First-principles data

At the DFT-r2SCAN level, orthorhombic Al₃VTi₂(001) surface in Cmmm, no. 65 (outermost layer 3 Al, subsurface Ti₂V) shows a work function φ of 4.1 eV.

According to DFT-HSE06, the complex formed by a F self-interstitial and Ca-site La (Fᵢ–La_Ca) in fluorite CaF₂ has a donor level (+1/0) above E_v of 1.22 eV and a donor level (+1/0) below E_c of 8.23 eV.

According to DFT-HSE06, Ca on Hf's site next to Nb on Hf's site in monoclinic HfO2 in P21/c (remark: the host may rearrange around Ca_Hf–Nb_Hf(+1)) has a transition level (+1/-1) above E_v of 0.96 eV and a transition level (+1/-1) below E_c of 4.73 eV.

According to DFT-HSE06, cubic BiRbCs₂F₆(110) surface in Fm3̄m, no. 225 (outermost layer 2 F, subsurface Cs₂RbBiF₂, from the bulk band edges) has an electron affinity (EA) of 0.2 eV.

According to DFT-r2SCAN, a random alloy of Co2Fe0.5Zr0.5Al in Fm-3m has an avg. NN spacing (Co–Fe) of 2.49 angstrom and an avg. NN spacing (Co–Zr) of 2.59 angstrom.

According to DFT-HSE06, Mo on V's site in AlVO4 in P-1 (site 2i at 0.48 0.2 0.38) (remark: further charges may be stable) has a donor level (+1/0) above E_v of 3.69 eV and a donor level (+1/0) below E_c of 1.03 eV.

At the r²SCAN+rVV10 with HSE06 band edges level, a K vacancy (V_K) in antifluorite PtK₂Cl₆ (remark: further charges may be stable) shows an acceptor level (0/-1) above E_v of 0.89 eV and an acceptor level (0/-1) below E_c of 2.18 eV.

At the DFT-HSE06 level, the complex formed by N-site S and N-site O (S_N–O_N) in zinc-blende BN shows a pairing energy (O_N⁺¹ + S_N⁺¹ → (O_N-S_N)⁺², energy released on pairing) of -0.77 eV and a pairing energy (O_N⁻¹ + S_N⁺¹ → (O_N-S_N)⁰, energy released on pairing) of 1.40 eV.

At the DFT-r2SCAN level, a statistically disordered mixed crystal of Zr₀.₅Sc₀.₅B₁₂ in Fm3̄m, no. 225 shows an avg. NN spacing (Zr–B) of 2.75 angstrom and an avg. NN spacing (Sc–B) of 2.75 angstrom.

According to r²SCAN+rVV10 with HSE06 band edges, a F vacancy (V_F) in monoclinic NbSnF₇ in P2₁/m, no. 11 (at (0.38, 0.25, 0.42), Wyckoff 2e, for the growth condition that minimizes the defect's E_f) (remark: By its imaginary polar vibration the perfect crystal would distort at 0 K, and these numbers are for the undistorted form) has a formation energy for E_F in the middle of the band gap of -0.46 eV.

According to DFT-r2SCAN, the (110) surface of CdZnS2 in Pmc21 (ending in CdZnS2 over CdZnS2) has a computed E_gap at the surface of 2.01 eV.

At the DFT-r2SCAN level, the (001) surface of Mn3Sn2 in Pnma (ending in Sn over 2 Mn) shows an on-site magnetic moment μ of the outermost Mn atoms of 3.97 μ_B.